Simulation summary

## wurtzite BN, +1.5% equibiaxial strain in (0001)
mBJ results
mean electron effective mass: 0.45 m_e

## Co4SnP [P-6m2], at 4 GPa
DFT (PBE) results
net magnetic moment: 0.20 μB/atom

## Zn2SeTe [P-4m2]
DFT (PBE) results
elastic constant C33: 71.18 GPa
elastic constant C44: 32.25 GPa
Poisson's ratio (Hill average): 0.294
longitudinal speed of sound in a polycrystal: 3.976 km/s
transverse speed of sound in a polycrystal: 2.148 km/s
elastic Debye temperature: 239.6 K

## Ag5PS4Cl2 [Amm2], under +3.38% shear between [001] and [100]
DFT (PBEsol) results
mean distance to the nearest neighbour: 2.317 Å
shortest distance from P to its first shell of neighbours: 2.074 Å
longest distance from P to its first shell of neighbours: 2.080 Å

## WC-type TaN, uniaxially strained by +3.6% along [0001]
DFT (r2SCAN) results
lowest optical phonon at the zone centre (negative if imaginary): 482.5 cm⁻¹

## Hf3SnO8 [Pmm2]
HSE06@PBE results
calculated band gap: 4.22 eV

## In2AlN3 [P-3m1], at a pressure of 2 GPa
DFT (PBE) results
remark: doubtful
static dielectric constant: 36.2

## NaBiTi2O6 [R3], +1.6% uniaxial strain along [0001]
PET-MAD-S 1.6 (machine-learned potential) results
volume: 11.9 Å³/atom

## K2NiF6 [Fm-3m], in the Rb2NiF6 lattice
DFT (r2SCAN) results
mean electron effective mass: 3.83 m_e

## ordered Ta0.5Nb0.5As0.5P0.5 [Pc], -1.6% equibiaxial strain in (010)
MACE-MPA-0 (machine-learned potential) results
energy relative to the unstrained cell: 12.18 meV/atom
mean in-plane stress, positive in tension: -7.760 GPa

## ordered Mg0.5Zn0.5O [P3m1], uniaxially strained by -3% along [0001]
rigid-ion Morse (force field) results
lowest optical phonon at the zone centre (negative if imaginary): 149.2 cm⁻¹

## TiTaNb2Co8 [R3m]
MACE-MPA-0 (machine-learned potential) results
formation energy: -0.21 eV/atom

## BAlN2 [P3m1]
DFT (PBEsol) results
remark: doubtful
mean electron effective mass: 0.65 m_e

## HfTi4C2N3 [R3m]
DFT (r2SCAN) results
lattice constant a: 3.077 Å
lattice constant c: 37.47 Å
density: 7.070 g/cm³
mean distance to the nearest neighbour: 2.154 Å
shortest distance from Ti to its first shell of neighbours: 2.127 Å
longest distance from Ti to its first shell of neighbours: 2.191 Å

## Ga3As2Bi [I-4m2], in the Ga3As2Sb lattice
DFT (r2SCAN) results
bulk modulus: 70 GPa

## Cu
optB86b-vdW results
density of states within about 0.2 eV of the Fermi level: 0.298 states/eV per atom
mean Fermi velocity: 11.05 10⁵ m/s
shear modulus (Hill average): 53.02 GPa
Young's modulus (Hill average): 142.2 GPa
elastic constant C11: 185.0 GPa
elastic constant C12: 130.4 GPa
experimental value: shear modulus 46 GPa (298 K, annealed), Young's modulus 120 GPa (fcc), C11 168 GPa (single crystal, 300 K), C12 121 GPa (fcc, single crystal, 298 K)

## ordered In0.5GaAl0.5O3 [R3]
PW91 results
calculated band gap: 2.29 eV

## spinel CoRh2O4, at a pressure of 2 GPa
DFT (PBE) results
lattice constant a: 8.526 Å
density: 7.046 g/cm³
mean distance to the nearest neighbour: 1.998 Å
shortest distance from Co to its first shell of neighbours: 1.972 Å
longest distance from Co to its first shell of neighbours: 1.972 Å
change in volume: -1.066 %
experimental value: CoRh2O4 (spinel, Fd-3m) at ambient pressure: a = 8.501 Å (quenched from 1273 K, X-ray diffraction)

## ordered Ta0.5Nb0.5P [Pmm2], under +1.8% shear between [001] and [010]
rev-vdW-DF2 results
density of states within about 0.2 eV of the Fermi level: 0.198 states/eV per atom
energy relative to the unstrained cell: 3.144 meV/atom
shear stress: 3.497 GPa

## ordered Bi2SbTe2.5Se0.5 [P3m1]
PBEsol+D3(BJ) results
remark: doubtful: it includes the strain energy of another functional's geometry
formation energy: -0.17 eV/atom

## KBe2BO3F2 [R32]
DFT (PBEsol) results
lowest optical phonon at the zone centre (negative if imaginary): 78.00 cm⁻¹
mean electronic relative permittivity: 2.221
long-wavelength refractive index (mean over directions): 1.490
birefringence (extraordinary less ordinary index): -0.092
experimental value: refractive index 1.487 (at 400 nm, in the basal plane), size of the birefringence 0.08 (single crystal, at 200 nm)

## MnNiCl4 [Cmmm], under +1.5% shear between [001] and [010]
PW91 results
net magnetic moment: 0.50 μB/atom

## ordered Ga0.5Al0.5P0.5Sb0.5 [Pmm2], +2% equibiaxial strain in (010)
DFT (PBEsol) results
remark: without LO-TO splitting
highest zone-center phonon frequency: 386 cm-1

## In3GaAl2N6 [P3m1], +1% equibiaxial strain in (10-10)
PET-OMat-S (machine-learned potential) results
energy relative to the unstrained cell: 2.394 meV/atom
mean in-plane stress, positive in tension: 2.802 GPa